Formula  Space group  System  Method  Calculated widest gap near the Fermi level [eV]  Calculated gap between filled and empty levels [eV]
Al2Ga5InN8  C222, #21  substitutional phosphorus impurity at the nitrogen site (next to 1 Al, 2 Ga and 1 In), 1-in-16 replacement  hybrid DFT (HSE06)  2.258  2.258